DFT results

compound  symmetry  system  method  remark  E$_{surf}$ [J m⁻²]
rhombohedral Ba$_{4}$CoO$_{6}$  R$\bar{3}$c  (01$\bar{1}$2) facet, nonmagnetic calculation  r2SCAN+rVV10  -  0.99
cubic FeCo$_{3}$  Pm$\bar{3}$m  (100) facet  r²SCAN  -  2.52
tetragonal Ag$_{8}$BiMg$_{16}$Ga$_{7}$Te$_{32}$  I$\bar{4}$2m  (101) facet  r²SCAN  -  0.38
rhombohedral CrGeO$_{2}$  R$\bar{3}$m  (11$\bar{1}$) facet  r²SCAN  -  1.12
ScPt6Sb  P4/mmm  (112) surface  r2SCAN+rVV10  -  1.81
orthorhombic YScAl  Cmcm  (110) facet  r2SCAN+rVV10  -  1.43
orthorhombic NbPtGe  Pnma  (012) facet  r²SCAN  -  1.66
orthorhombic BaO$_{3}$  Aea2  (111) facet  r²SCAN  may be polar  0.73
cubic CaSiO3 perovskite  Pm-3m  (221) surface  r²SCAN  -  1.20
trigonal Hf$_{2}$Zr$_{2}$O  P$\bar{3}$m1  (0001) facet  r2SCAN+rVV10  -  1.25
monoclinic Ta$_{11}$NiSi$_{24}$  C2  (21$\bar{1}$) facet, nonmagnetic calculation  r²SCAN  -  1.93
wurtzite-stannite Li$_{2}$CdGeS$_{4}$  -  (010) facet  r²SCAN  -  0.26
monoclinic Sn$_{5}$Te$_{7}$  C2/m  (001) facet  r2SCAN+rVV10  -  0.24
tetragonal Rh$_{2}$InGa  P4/mmm  (102) facet  GGA-PBEsol  -  1.42
Sm2As4O9  P-1  (100) surface  r²SCAN  -  0.30
monoclinic LaSm$_{3}$Fe$_{4}$O$_{12}$  Pm  (100) facet  r2SCAN+U  -  1.41